Calculated properties

Ti2CuTe4 (space group I41/amd) was studied in HSE06 (remark: doubtful: the run may have ended in a false, metastable or unconverged electronic or spin state), where its density of states within about 0.4 eV of the Fermi level equals 0.372 states/eV per atom, its spin polarisation near the Fermi level equals 64.25 % and its largest spin moment on one atom equals 0.784 μB. Sr-site Sc (4-fold site) in ordered Sr4.5Ca0.5Si3 (space group C2/m) (1 in 18) was studied in HSEsol, where its density of states within about 0.4 eV of the Fermi level equals 0.180 states/eV per atom. Pd-site Pt (site 3 of 3) in SnPd5 (space group C2/m) (1 in 30) was studied in optB88-vdW, where its density of states within about 0.4 eV of the Fermi level equals 0.791 states/eV per atom. Within r²SCAN, EuCa2Pb4 (space group Immm) is found to have a density of states within about 0.4 eV of the Fermi level of 0.801 states/eV per atom, a spin polarisation near the Fermi level of 46.18 % and a largest spin moment on one atom of 7.010 μB. Within PBEsol, A15 niobium stannide (space group Pm-3n) is found to have a density of states within about 0.4 eV of the Fermi level of 1.168 states/eV per atom. RuZr6TeSe (space group P-6) was studied in rSCAN, where its density of states within about 0.4 eV of the Fermi level equals 0.750 states/eV per atom. Within SCAN+rVV10, MoCr7Ta4 (space group Cmm2) (close pair) is found to have a density of states within about 0.4 eV of the Fermi level of 0.973 states/eV per atom. Within PBEsol, Ba substituting for Sr in SrMg5 (space group P6/mmm) (1 in 12) is found to have a density of states within about 0.4 eV of the Fermi level of 0.602 states/eV per atom. Within TASK, Y2TiMnGa2B (space group Cm) is found to have a density of states within about 0.4 eV of the Fermi level of 0.478 states/eV per atom, a spin polarisation near the Fermi level of 3.47 % and a largest spin moment on one atom of 3.707 μB. B substituting for C in Ti2RhC (space group R-3m) (1 in 7) was studied in HSE06, where its density of states within about 0.4 eV of the Fermi level equals 0.502 states/eV per atom. Ga-site Al in Ga2Zn2CaBa (space group P-3m1) (1 in 8) was studied in HSE06, where its density of states within about 0.4 eV of the Fermi level equals 0.399 states/eV per atom. Within optPBE-vdW, full-Heusler SnNi2Nb is found to have a density of states within about 0.4 eV of the Fermi level of 0.722 states/eV per atom.